First-principles data

crystal & symmetry & functional & remark & magnetic moment [μB per atom] & experiment \\
\hline
NbFeSb & F-43m & HSE06+D3 & - & 0.00 & - \\
spinel mercury thiochromite & - & revPBE+D3 & D3 may have made this false & 0.86 & saturation moment per atom = 0.764 μB (spinel) \\
potassium red bronze (KMo$_{3}$O$_{9}$) & - & AM05 & - & 0.00 & - \\
Cu3Au-type ScPt$_{3}$ & - & HSEsol & - & 0.07 & - \\
marcasite-type iron diselenide & Pnnm & vdW-DF3-opt2 & - & 0.00 & - \\
Gd$_{4}$GaSbS$_{9}$ & Aea2 & DFT (LDA) & - & 0.00 & - \\
wolframite-type ferrous tungstate & - & HSE06+D3 & D3 may have made this false; in its own antiferromagnetic order & 0.00 & - \\
MnPS$_{3}$ (manganese thiophosphate) & C2/m & BLYP & it relaxed far from the starting structure; in its own antiferromagnetic order & 0.00 & - \\